Calculated properties

The reaction OH* + aniline → NHPh* + H2O on α-cristobalite SiO2(101) with 4.9 single silanols per nm² (1.63 nm² cell, gas at 10 Pa) was studied in transition-state theory on optB88-vdW//r2SCAN+rVV10 (remark: r2SCAN+rVV10 missed its lab check on sticking probabilities), where its activation energy for reaction out of the adsorbed state from the Arrhenius equation at 250 °C equals 1.61 eV, its log10 of the rate constant from the adsorbed state in s⁻¹ at 250 °C equals -3.8, its log10 of the rate constant of the reverse reaction in s⁻¹ at 250 °C equals 4.7 and its log10 of the reactive uptake coefficient at 250 °C equals -13.2.